First-principles data

Compound	Symmetry	System	Theory	Remark	Result
amorphous indium-gallium oxide (2:1 In:Ga)	-	O atom (bonded to 2 In and 2 Ga; 3.48 Å from the defect) at interstitial H (charge +1; as a hydroxyl; nearest metals Ga at 2.4 Å, In at 2.4 Å, Ga at 2.6 Å, Ga at 2.6 Å and In at 2.8 Å)	HSE06 on r2SCAN geometries	such values missed their lab check; a learned potential made the glass; includes a lasting rearrangement of the glass	¹⁷O quadrupole coupling constant (C_Q) 2.38 MHz
N_O in a-InGaZnO4 (cooling rate 3 K/ps)	-	at an O site with original bond lengths of 1.84 and 1.86 Å (Ga–O) and 2.20 Å (In–O)	HSE06	a learned potential made the glass; not checked against measurements, and a related check on crystals missed; one site in one model	V_O filling energy per ½N2 (charge 0 vacant, -1 occupied, ε_F at the CBM, negative if energy is released) -0.81 eV; V_O filling energy per ½N2 (charge +2 vacant, -1 occupied, ε_F at the CBM, negative if energy is released) -2.65 eV
otherwise hydrogen-terminated Si(110) surface	-	reaction H2S(g) → SH* + H* (dissociative adsorption) at two bonded surface atoms (bare Si and bare Si), 1.25 nm² surface cell	r2SCAN+rVV10	-	length of the newly formed S-Si bond in the product 2.16 Å; length of the newly formed H-Si bond in the product 1.50 Å
Si36N22C28H54 model of a-SiCN:H at 39 at% H	-	reaction Si-H + H2 → Si-H + H2 of one molecule with one Si-H bond, 3 typical bonds, averaged	r2SCAN on r2SCAN+rVV10 geometries	barely checked against measurements; the glass is a bond-switching model; probably about 0.2 eV too low, to judge by coupled cluster on molecules	E_TS (vs. free gas + empty glass) 2.61 eV; ΔE‡ relative to the molecule's lowest minimum beside the bond 2.59 eV
B2 InY	-	r2SCAN-optimized geometry	HSE06 + Boltzmann transport with a constant mean free path	the same calculation in r2SCAN missed its lab check	ordinary R_H (295 K, B → 0) -5.92 ×10⁻¹⁰ m³/C
bare Ru(0001)	-	reaction [C4H7O]* + Ru(dmbd)(CO)3 → [C4H7O]Ru(dmbd)(CO)2* + CO (Ru(dmbd)(CO)3 = tricarbonyl(2,3-dimethylbutadiene)ruthenium) at a full inhibitor layer of butanal (bound by butanal → C4H7O* + ½ H2; 3.8 per nm²), less one molecule per cell,, 1.57 nm² cell	r2SCAN+rVV10	not checked against measurements	reaction energy from the separated reactants to the separated products -0.97 eV
amorphous In2O3	-	In atom (neighbours O at 2.08, 2.12, 2.14, 2.20, 2.30 and 2.35 Å; nearest metal In at 3.04 Å; 4.64 Å from the defect) at an O vacancy (charge +1; the missing O was bonded to 3 In; nearest metals In at 2.0 Å, In at 2.1 Å, In at 2.5 Å, In at 3.4 Å and In at 3.7 Å)	r2SCAN	not checked against measurements; a learned potential made the glass; this method's Ga and In couplings were 30 to 70% too small in two measured radicals; the isotropic part lacks core polarization; this form is never the stable one in HSE06	isotropic hyperfine constant A_iso of ¹¹⁵In 32.0 MHz; principal ¹¹⁵In hyperfine coupling constant of least magnitude 31.5 MHz; ¹¹⁵In A-tensor principal value (middle by absolute value) 31.7 MHz; largest-magnitude principal value of the ¹¹⁵In hyperfine tensor 32.7 MHz
amorphous In-Ga-Zn-O (In:Ga:Zn = 2:2:1)	-	O atom (bonded to 2 In and 1 Zn at 1.91 to 2.07 Å), defect-free, melt-quenched sample 5	r2SCAN with semicore states	such values missed their lab check; a learned potential made the glass; the sign means little, as η is near 1	¹⁷O quadrupole coupling constant (C_Q) 4.08 MHz
monoclinic HfO2	P2_1/c, monoclinic	S_{O}-N_{O} complex, +1 charge state, on the oxygen site with 3 hafnium neighbors between 2.04 and 2.14 Å	r2SCAN	such values missed their lab check, which had only other elements; the frozen core may make Hf's shifts 10 to 20% too large	Hf 4f E_B(defective) − E_B(pristine) in the initial-state picture for an atom 2.0 Å from the defect centre 0.05 eV; initial-state ΔE_B(Hf 4f), defective minus perfect crystal, for a single atom 2.7 Å from the defect centre (lower signed value of 2 site types there) 0.05 eV; initial-state Hf 4f core-level shift (CLS, binding-energy scale) from pristine bulk for one atom in the shell 2.7 Å from the defect center, higher in value of the shell's 2 site classes 0.24 eV; Hf 4f E_B(defective) − E_B(pristine) in the initial-state picture for an atom 2.9 Å from the defect centre 0.08 eV; Hf 4f E_B(defective) − E_B(pristine) in the initial-state picture for an atom 3.4 Å from the defect centre 0.43 eV; Hf 4f E_B(defective) − E_B(pristine) in the initial-state picture for an atom 5.4 Å from the defect centre 0.38 eV
amorphous In-Ga oxide (In:Ga = 3:1)	-	In atom (bonded to 6 O; 2.31 Å from the defect) at an O vacancy holding one H (charge +1; as H on metal; the missing O was bonded to 3 In and 1 Ga; nearest metals Ga at 1.8 Å, In at 2.3 Å, In at 2.4 Å, In at 2.8 Å and In at 3.7 Å)	r2SCAN	not checked against measurements; a learned potential made the glass; without the cell's charged background, about 0.2 eV higher per unit of positive charge; with the core hole its sign may differ	In 1s XPS binding energy shift (initial-state approximation) referenced to the mean of all In sites in the defect-free film 0.75 eV; change in the atom's initial-state In 1s binding energy on introducing the defect 0.35 eV
MoCl5 adsorbate on an a-Si2N2O slab (areal densities in nm⁻²: NH2 = 1.7, OH = 3.4, NH = 3.4)	-	molecular adsorption, coverage 0.85 nm⁻²	r2SCAN+rVV10	one small patch, and a learned potential made the glass; the surface is metastable, as it has a lower form; a bond of the surface opens	energy cost of deforming the surface to its adsorbed geometry 3.89 eV; adsorbate distortion energy 1.61 eV; adsorbate-slab interaction energy, excluding deformation energies -6.97 eV; change in nonlocal dispersion energy on adsorption -0.50 eV; zero-point energy change upon adsorption (ΔZPE) 0.02 eV; highest normal-mode wavenumber of the adsorbate in the harmonic approximation 392 cm^-1
gas-phase dissociative ionization e⁻ + IrCp(CO)(N2) → IrCp(N2)⁺ + CO + 2 e⁻	-	-	r2SCAN-D4//ωB97X-D3(BJ)	not checked against measurements	thermodynamic energy threshold E_thr at 0 K 9.86 eV
amorphous In-Zn oxide (In:Zn = 1:3)	-	O atom (bonded to 1 In and 3 Zn; 3.87 Å from the defect) at an O vacancy holding one H (charge +1; as H on metal; the missing O was bonded to 3 In and 1 Zn; nearest metals Zn at 2.0 Å, In at 2.1 Å, In at 2.2 Å, In at 2.7 Å and Zn at 2.8 Å)	r2SCAN	such values missed their lab check; a learned potential made the glass	¹⁷O quadrupole coupling constant (C_Q) -2.96 MHz; quadrupolar asymmetry parameter η_Q 0.69
gaseous tert-butylhydrazine (tBuNHNH2)	-	C atom (bonded to N and 3 C), isolated molecule	r2SCAN+rVV10	-	d_C-N 1.48 Å; shortest C–C bond length 1.52 Å; largest bonded C–C distance 1.53 Å
O vacancy near the interface of SiO2 on Si0.75Ge0.25(001) at the in-plane lattice constant of Si	-	within a-SiO2, 0.7 Å beyond interface 2, first shell of 2 Si	HSE06	one site in one model; one charge is only metastable; this method missed its lab check; includes rebonding	Franck–Condon (vertical) charge transition level, +1 → 0, above the Si0.75Ge0.25 valence band edge 0.97 eV; relaxation energy after the vertical transition from charge +1 to 0 2.71 eV; offset ΔQ of the potential energy minima in the configuration coordinate diagram, +1/0 11.1 amu^½ Å
unimolecular decomposition BHI2⁻ → H⁻ + BI2 in vacuum	-	-	ωB97M-V//ωB97X-D3(BJ)	not checked against measurements	D(0 K) 4.55 eV
a shorted capacitor of wurtzite GaN (0001) between RuAl(110) electrodes	-	8 cation planes thick, CsCl-type RuAl strained to fit the film, abrupt single-domain model	HSE06 band edges on the r2SCAN+rVV10 line-up	this method missed its lab check; the electrode is strained by up to 7.6%; in GaN, electron barriers came out too high and hole barriers too low	electron Schottky barrier height with polarization pointing away from the interface 1.26 eV; electron Schottky barrier height with polarization pointing toward the interface 1.66 eV; hole Schottky barrier height with polarization pointing away from the interface 2.00 eV; hole barrier Φ_h at the interface with positive bound polarization charge 1.59 eV
Al3Zr	I4/mmm, tetragonal	Zr_Al-V_Al pair, tetragonal D0₂₃ phase, Pearson symbol tI16	RPBE	the same calculation in r2SCAN missed its lab check on diffusion in compounds; may not be converged with the cell's size	migration energy along the c axis 2.16 eV; c-axis diffusion activation energy Q, E_f + E_m, stoichiometric composition at 300 °C 4.86 eV
Ca and Si co-doped wurtzite GaN (16.7% and 16.7% of cation sites, respectively)	-	zero external stress, random alloy modelled by one Ga32Ca8Si8N48 SQS, no domain walls	PBEsol	not checked against measurements; functionals disagree widely	piezoelectric stress coefficient e33 0.76 C m⁻²
non-polar orthorhombic (Pbcn) HfO2 with Si on 6.25% of the cation sites	-	clamped to the polar phase's (001) plane at 0% biaxial strain, in its own lowest orientation, one quasi-random Hf30Si2O64 cell	r2SCAN	not checked against measurements	ΔE relative to the polar Pca2_1 film 50.7 meV per formula unit
La- and Mo-codoped o-HfO2 (Pca2₁), La at 6.25% and Mo at 3.12% of the cation sublattice	-	0 GPa, Hf29La2MoO64 quasirandom supercell, single configuration	r2SCAN+rVV10	-	mean Born charge of lanthanum 4.34 e; mean Born charge of hafnium 5.23 e; mean Born charge of molybdenum 6.23 e; mean Born charge of oxygen -2.60 e
ferroelectric orthorhombic O2Zr	-	Y_{Zr}	DD-RSH-CAM	this method missed its lab check	most positive thermodynamically stable charge state 1 e; lowest thermodynamically stable charge state -1 e
single gas-phase pair of neutral O and S atoms	-	lowest-lying state found, unrestricted orbitals	scalar-relativistic r2SCAN	-	⟨S²⟩ at 0.1 Å 2.01; ⟨S²⟩ at 0.125 Å 0.00; ⟨S²⟩ at 0.15 Å 0.00; ⟨S²⟩ at 0.2 Å 0.00; ⟨S²⟩ at 0.25 Å 0.00; ⟨S²⟩ at 0.3 Å 0.00
FeSi-type RuSi	P213	interstitial Cr	HSE06	this charge state isn't settled	distance between Cr and its nearest neighbor Si in the +3 charge state 2.17 Å; distance between Cr and its nearest neighbor Si in the +2 charge state 2.12 Å
C	Fd-3m	Si on C's site next to interstitial C, charge -2, atom: C with 3 C at 1.33 to 1.39 Å, part of the defect	HSE06 ΔSCF on r2SCAN geometries	such values missed their lab check	C 1s core-level binding energy shift from the defect-free crystal -7.60 eV
bare, unpassivated (0001) surface of the α polymorph of Al2O3	-	C atom (bonded to H and 2 C; one of 3 alike) of intact adsorbed pyridine, adsorbate coverage of 0.73 per nm²	r2SCAN ΔSCF on r2SCAN+rVV10 geometries	not checked against measurements; less sure, as electrons probably drifted into a level that the hole pulls down	core-level C 1s binding-energy shift (relative to C bonded to H and 2 C in gaseous pyridine, 1.39 and 1.39 Å from its heavy neighbours) 0.65 eV; final-state (screening) part of the C 1s shift (relative to C bonded to H and 2 C in gaseous pyridine, 1.39 and 1.39 Å from its heavy neighbours) -0.86 eV
breaking of the Hf-O bond in a cluster model of HfO2, Hf(OH)3-OHf(OH)3, on reaction with F⁻ in the aqueous phase	-	no further explicit waters, etchant at 1 mol/L, an alternative to the lowest path found, a path on which the metal first binds the new group	LC-ωPBE-D3(BJ)/SMD//B3LYP-D4	this method missed its lab check; the metal has fewer neighbors than in many solids, so may react far more easily than its film; the metal may hold too few waters; with so few waters the separated reactants lie too high, so the etchant seems too reactive; ωB97M-V's barriers on metals are below measured ones; forms with a further bridge, which can be much lower, were left out	maximum Gibbs energy rise from the reactants or any minimum to a later transition state at 25 °C 115.8 kJ mol⁻¹
fluorinated anatase TiO2(101) at 10.3 F/nm²	-	reaction Ti* + 4 F* + Sn(acac)2(g) → Ti vacancy + TiF3(acac)(g) + SnF(acac)(g) at a top Ti atom (originally bonded to 4 O and 2 F), 1.16 nm² surface cell	rev-vdW-DF2//r2SCAN+rVV10	r2SCAN+rVV10 missed its lab check on which materials etch	overall ΔE per removed atom 2.68 eV
F-covered Al(100) at a coverage of 3.1 F atoms/nm², starting from the clean surface	-	removal of one surface atom as AlF(g), 1.27 nm² surface cell	rev-vdW-DF2//r2SCAN+rVV10	not checked against measurements; a rebuilt layer, which a real surface needn't reach; an upper bound	ΔE_rem (minimum over sites found, any ligands supplied by the surface) 2.03 eV
amorphous SiO2 surface bearing 4.1 OH groups per nm²	-	reaction O-[C4H12NSi]* + Hf(MeCp)2Me2 → O-Hf(MeCp)2Me* + [C4H12NSi]Me (Hf(MeCp)2Me2 = dimethylbis(methylcyclopentadienyl)hafnium) at a full inhibitor layer of bis(dimethylamino)dimethylsilane (bound by SiMe2(NMe2)2 + H* → SiC4H12N* + C2H7N; 2.1 per nm²), less one molecule per cell,, 1.45 nm² supercell	r2SCAN+rVV10	not checked against measurements; a higher saddle may lie on the way; from a constrained structure, not a true saddle; one patch of a glass that a learned potential made; the reference layer relaxed to a lower form; the slab has a lower form; the true top may be higher	E_TS relative to the separated reactants 1.89 eV; E_TS − E_IS, with the adsorbed state as initial state (IS) 2.76 eV
otherwise H-covered 4H-SiC(000-1) with bilayer steps	-	reaction F* + H* → HF(g) (recombinative desorption) at two neighbouring atoms of a step's edge (Si-F and Si-H), 2.62 nm² cell	r2SCAN+rVV10	a structure isn't fully relaxed; its electronic state is in doubt	zero-point energy correction to the reaction energy to the separated products -0.08 eV
RhCl(CO)2 + H2 → RhH2Cl(CO)2 (gas phase, oxidative addition)	-	-	CCSD(T)//ωB97X-D3(BJ)	the same calculation in ωB97M-V missed its lab check on transition metals' reaction enthalpies; a species has a lower, rearranged form	enthalpy of reaction at 298 K -37.2 kJ mol⁻¹